interstitial H in a stack of monoclinic HfO2(010) between TiN(001) electrodes with 7.5 more O per nm², 6.6 Å from the electrode's outer plane at interface 1, in the monoclinic HfO2, 9.4×10¹³ per cm² by HSE06 (remark: one site in one model; only one void was searched; not checked against measurements) => formation energy at the electrode's Fermi level (against H2 molecules) 0.88 eV